When CoVP2 in P63/mmc is calculated with PBE (remark: without LO-TO splitting), the highest phonon wavenumber at q = 0 (without LO–TO splitting) is 374 cm^-1.
When Sc4InN5 in I4/m is calculated with PBE (remark: without LO-TO splitting), the highest phonon wavenumber at q = 0 (without LO–TO splitting) is 534 cm^-1.
We ran PET-OMAD-S+D3(BJ) (machine-learned potential) on ordered Ga0.2Al0.8P in Imm2 (remark: without LO-TO splitting) and found that its highest phonon wavenumber at q = 0 (without LO–TO splitting) is 455 cm^-1.
We ran SevenNet-0 (machine-learned potential) on ZrTiSi2 in Pmn21 (remark: without LO-TO splitting) and found that its highest phonon wavenumber at q = 0 (without LO–TO splitting) is 371 cm^-1.